The reaction LaBr2* + Cl* → La vacancy + LaClBr2(g) at a top La atom (originally bonded to 8 Cl) on (10-10) LaCl3 surface (periodic surface cell, 1.96 nm² in area) was studied in r²SCAN+rVV10 (remark: not checked against measurements), where its desorption energy of the etch product equals 4.99 eV. The reaction AlBr2* + F* → Al vacancy + AlFBr2(g) at a top Al atom (originally bonded to 6 F) on 6-fold site of α-AlF3(01-12) (periodic surface cell, 1.92 nm² in area) was studied in rev-vdW-DF2//r²SCAN+rVV10 (remark: not checked against measurements; a state may be metastable), where its desorption energy of the etch product equals 4.02 eV. The reaction Zr(Me2amd)2* + 2 F* → Zr vacancy + ZrF2(Me2amd)2(g) (Me2amd = N,N'-dimethylacetamidinate) at a top Zr atom (originally bonded to 6 F; already out on the surface, 6.4 Å from its lattice site) on fluorinated monoclinic ZrO2(-111) surface at a F coverage of 18.0 nm⁻² (1.33 nm² cell of a rebuilt version of the surface) was studied in ωB97M-V//r²SCAN+rVV10 (remark: not checked against measurements; includes a rearrangement of the surface; the last uptake includes an O atom's return to its site; the surface has many rebuilt forms, and lower ones may exist; the surface is metastable, as it has a lower form), where its desorption energy of the etch product equals 4.03 eV. Within ωB97M-V//r²SCAN+rVV10, the reaction Mn(dmpe)* + 2 Cl* → Mn vacancy + MnCl2(dmpe)(g) (dmpe = 1,2-bis(dimethylphosphino)ethane) at a top Mn atom (originally bonded to 5 Cl) on (10-14) MnCl2 surface (periodic surface cell, 1.58 nm² in area) (remark: not checked against measurements) is found to have a desorption energy of the etch product of 3.35 eV. The reaction Zr(C2H5)4* → Zr vacancy + Zr(C2H5)4(g) at a top Zr atom (originally bonded to 6 F) on amorphous ZrF4 (periodic surface cell, 1.39 nm² in area) was studied in HSE06-D3(BJ)//r²SCAN+rVV10 (remark: not checked against measurements; one site of one small amorphous model), where its desorption energy of the etch product equals 2.36 eV. Within HSE06-D3(BJ)//r²SCAN+rVV10, the reaction ZrH2* + 2 F* → Zr vacancy + ZrH2F2(g) at a top Zr atom (originally bonded to 6 F) on β-ZrF4 (-111) facet (periodic surface cell, 1.80 nm² in area) (remark: not checked against measurements) is found to have a desorption energy of the etch product of 2.83 eV.